Simulation summary

crystal  space group  system  method  result  experimental value
YRh2B2  Fddd, no. 70  -  r2SCAN meta-GGA  density 7.37 g/cm³; energy above competing phases 15 meV/atom; cohesive energy 6.24 eV/atom; states at Fermi level 0.39 per eV per atom  -
Rh6Pt3B  P-31m, no. 162  -  r2SCAN meta-GGA  density 14.74 g/cm³; energy above competing phases 46 meV/atom; cohesive energy 5.65 eV/atom; states at Fermi level 1.51 per eV per atom  -
Se2Br  Cm, no. 8  -  r²SCAN+D4  density 3.86 g/cm³; energy above competing phases 99 meV/atom  -
chalcopyrite silver aluminum selenide  -  -  r2SCAN meta-GGA  density 4.94 g/cm³; energy above competing phases -49 meV/atom; cohesive energy 3.62 eV/atom  density = 5.07 g/cm³ (chalcopyrite, X-ray)
Rb2CaMgBi2  Pccm  -  r²SCAN+rVV10  density 4.69 g/cm³; cohesive energy 2.54 eV/atom  -
KRe2ON3  Pm, no. 6  no spin  r²SCAN+rVV10  density 8.34 g/cm³; cohesive energy 5.55 eV/atom  -
VNiP  Pnma, no. 62  -  r2SCAN meta-GGA  density 6.67 g/cm³; energy above competing phases -38 meV/atom; cohesive energy 5.07 eV/atom; states at Fermi level 0.50 per eV per atom  -
WTcBr6  P-31m, no. 162  -  r²SCAN+U+rVV10  density 5.54 g/cm³; energy above competing phases 25 meV/atom  -
Magnéli phase tetravanadium heptoxide  -  -  r²SCAN+U  density 4.71 g/cm³  -
Mn5P3  Imm2, no. 44  -  r2SCAN meta-GGA  density 4.54 g/cm³; energy above competing phases 52 meV/atom; cohesive energy 3.79 eV/atom; states at Fermi level 0.35 per eV per atom  -
EuAg4Al  P-6m2, no. 187  -  r2SCAN meta-GGA  density 8.09 g/cm³; energy above competing phases 45 meV/atom; cohesive energy 3.06 eV/atom; states at Fermi level 0.46 per eV per atom  -
La4NiSnSb3  Immm, no. 71  -  r2SCAN meta-GGA  density 6.36 g/cm³; energy above competing phases 58 meV/atom; cohesive energy 4.66 eV/atom; states at Fermi level 0.30 per eV per atom  -
aluminum iodate  P6_3, no. 173  -  r2SCAN meta-GGA  density 4.95 g/cm³; energy above competing phases -49 meV/atom; cohesive energy 3.40 eV/atom  -
CaO  P63/mmc  -  r2SCAN meta-GGA  density 3.37 g/cm³; energy above competing phases 85 meV/atom  CaO (Fm-3m): density = 3.4 g/cm³ (298 K)
xenotime yttrium phosphate  -  -  r2SCAN meta-GGA  density 4.25 g/cm³; energy above competing phases -193 meV/atom; cohesive energy 6.45 eV/atom  density = 4.307 g/cm³ (xenotime (zircon type), 299 K, X-ray diffraction)
CsCl-type CsI  Pm-3m  -  DFT (PBEsol)  density 4.71 g/cm³  density = 4.525 g/cm³ (CsCl structure)
Hf4N5  I4/m, no. 87  -  r2SCAN meta-GGA  density 11.53 g/cm³; cohesive energy 7.34 eV/atom; states at Fermi level 0.16 per eV per atom  -
Na2ZnGeO4  Pc, no. 7  no spin  r2SCAN meta-GGA  density 3.89 g/cm³; cohesive energy 4.25 eV/atom  -
Cr4ZnSb4Te  P3m1  -  r2SCAN meta-GGA  density 6.56 g/cm³; energy above competing phases 33 meV/atom; cohesive energy 2.99 eV/atom; states at Fermi level 0.37 per eV per atom  -
Li2ReO3  R-3c, no. 167  -  r2SCAN meta-GGA  density 7.82 g/cm³; energy above competing phases 109 meV/atom; cohesive energy 5.02 eV/atom  -
Rb2NiCl6  P-3m1, no. 164  -  r²SCAN+rVV10  density 3.23 g/cm³; energy above competing phases 50 meV/atom; cohesive energy 3.05 eV/atom  -
UNb2O7  Cmcm, no. 63  -  r2SCAN meta-GGA  density 6.85 g/cm³; energy above competing phases -8 meV/atom; cohesive energy 6.95 eV/atom; states at Fermi level 0.08 per eV per atom  -
CoMnS2  P-4m2, no. 115  -  r2SCAN meta-GGA  density 3.77 g/cm³; energy above competing phases 23 meV/atom; cohesive energy 4.26 eV/atom  -
Cu7Al7Cr6Se20  C2  -  r²SCAN+rVV10  density 4.75 g/cm³; energy above competing phases 146 meV/atom; cohesive energy 3.92 eV/atom; states at Fermi level 0.25 per eV per atom  -